First-principles data

[PBEsol] 1T-IrTe₂: density of states within about 0.2 eV of the Fermi level = 0.570 states/eV per atom, mean Fermi velocity = 5.972 10⁵ m/s
[r²SCAN] tetragonal Cu₂HgI₄, biaxial ε_∥ = +2.4%, (100) plane: mean electron effective mass = 0.24 m_e
[PBE] TiSnS₄, 2D form: ionization energy = 6.4 eV
[PBEsol] RbCuH₂O₂ [C2], keeping the KCuH₂O₂ lattice: mean electron effective mass = 0.77 m_e
[PBE+U] Eu2InGaO5 [Ima2]: net magnetic moment = 1.6 μB/atom
[MACE-MPA-0 (machine-learned potential)] Ca₃Ti₂SnO₉ [P4/mmm]: formation energy = -2.9 eV/atom
[PBE] W₃VS₈ [Pmm2], +1.2% shear, axes [001] and [100]: density of states within about 0.4 eV of the Fermi level = 0.233 states/eV per atom
[LDA] MoAg [Cmmm], +1.2% strain applied along the [100] axis: density of states within about 0.2 eV of the Fermi level = 0.662 states/eV per atom, mean Fermi velocity = 5.886 10⁵ m/s
[HSE06@PBE] GaAlN2 [R3m]: computed band gap = 4.0 eV
[LAK] CdSn₃O₄ [Cm]: computed band gap = 1.2 eV
[revPBE] GdCl₃ [P6₃/m]: net magnetic moment = 1.8 μB/atom; vs observed: saturation moment per atom 1.75 μB
[PET-MAD-S 1.6 (machine-learned potential)] SrBi₃ [Pm3̄m]: volume = 32 Å³/atom
[LDA] GaBAsSb [R3m] (remark: doubtful): density of states within about 0.2 eV of the Fermi level = 0.327 states/eV per atom
[PBE+D3(BJ)] InNbS₂Se₂ [Pm]: density of states within about 0.2 eV of the Fermi level = 0.258 states/eV per atom
[HSE03] AlB₃N₄ [Imm2]: computed band gap = 3.6 eV
[SevenNet-0 (machine-learned potential)] MgCdZrGeO₆ [R3]: volume = 12 Å³/atom
[HSEsol] BaTiO₃ [Pm3̄m], keeping the BaSnO₃ lattice: computed band gap = 2.8 eV; vs observed: unstrained BaTiO3 (Pm-3m): band gap 3.41 eV (thermal gap from high-temperature equilibrium conductivity (above 600 C), conductivity minimum vs PO2)
[PBE] TaSi₂ [I4/mmm]: density of states within about 0.2 eV of the Fermi level = 0.281 states/eV per atom, mean Fermi velocity = 7.581 10⁵ m/s
[LDA] SnPbSSe, sheet, +1.5% biaxial strain in its plane (remark: doubtful): ionization energy = 5.0 eV
[rigid-ion Morse (force field)] cubic perovskite SrTiO₃, +1% strain applied along the [111] axis: lowest optical phonon at the zone centre (negative if imaginary) = 161.1 cm⁻¹
[PET-OMat-S (machine-learned potential)] TiSiC₂ [Cm], (001) biaxial strain, ε_∥ = +2.4%, ε_⊥ = 0: energy relative to the unstrained cell = 16.78 meV/atom, mean in-plane stress, positive in tension = 8.973 GPa
[revPBE+D3(BJ)] Cd₂ZnSeTe₂ [P3m1] (remark: without LO-TO splitting): highest zone-center phonon frequency = 237 cm-1
[LDA] SiC [P-6m2], +2% uniaxial strain along [1-100]: lowest optical phonon at the zone centre (negative if imaginary) = 65.64 cm⁻¹
[rev-vdW-DF2] GeSnBr2I2 [R3m], -1.2% uniaxial strain along [1-100]: mean electron effective mass = 0.35 m_e